LiMn₃Cl₈ (C2/m)
functional: r2SCAN+rVV10
remark: the magnetic order is undecided
magnetic moment: 0.00 μB per atom

MgZn₂N₂ (P3̄m1)
functional: r²SCAN
magnetic moment: 0.00 μB per atom

SnSbSe₃ (R3m)
functional: r2SCAN+rVV10
magnetic moment: 0.00 μB per atom

Cu2Al2Te3Se (C2)
functional: r²SCAN
magnetic moment: 0.00 μB per atom

BaPdCuAl₅ (P4mm)
functional: r²SCAN
magnetic moment: 0.00 μB per atom

NbCuSi (P4/nmm)
functional: r²SCAN
magnetic moment: 0.00 μB per atom

MgAl₂Te₄ (I4̄)
functional: r²SCAN
magnetic moment: 0.00 μB per atom

Cu₂ScO₄ (C2/c)
functional: r2SCAN+U
magnetic moment: 0.00 μB per atom

Pr₂OS₂ (P2₁/c)
functional: r2SCAN+rVV10
remark: 4f moments left out
magnetic moment: 0.00 μB per atom

Sc2RhGa (P4/mmm)
functional: r²SCAN
magnetic moment: 0.00 μB per atom

WTe₃O₁₂ (R3̄)
functional: r2SCAN+rVV10
magnetic moment: 0.00 μB per atom

Ca2Rh2Al (C2/c)
functional: r²SCAN
magnetic moment: 0.00 μB per atom

Zn3Al2 (R-3m)
functional: r²SCAN
magnetic moment: 0.00 μB per atom

KTaO(P2O7) (P21/c)
functional: r²SCAN
magnetic moment: 0.00 μB per atom

rhombohedral Sb2Te3 (R-3m)
functional: r²SCAN
magnetic moment: 0.00 μB per atom

alpha-lanthanum metaborate
functional: r2SCANh
magnetic moment: 0.00 μB per atom

Ti₃V (Cmcm)
functional: r²SCAN
magnetic moment: 0.00 μB per atom

chromium arsenide (P6₃/mmc)
functional: r²SCAN
magnetic moment: 0.00 μB per atom
experimental value: CrAs (zincblende, F-43m): saturation moment per atom = 1.5 μB (film, 300 K, epitaxial on GaAs(001), field in plane, SQUID magnetometry)

Na₆MgO₄ (P6₃mc)
functional: r2SCAN+rVV10
magnetic moment: 0.00 μB per atom

Sc₅GeTe₄ (R3̄m)
functional: r²SCAN
magnetic moment: 0.00 μB per atom

double perovskite Ba₂ScNbO₆
functional: r²SCAN
magnetic moment: 0.00 μB per atom

ordered UGa₁.₅Al₀.₅ (P6₃/mmc)
functional: r²SCAN
magnetic moment: 0.00 μB per atom

BaPd₂SnAs (P2₁/m)
functional: r²SCAN
magnetic moment: 0.00 μB per atom

BaPdSb₂ (Cmcm)
functional: r²SCAN
magnetic moment: 0.00 μB per atom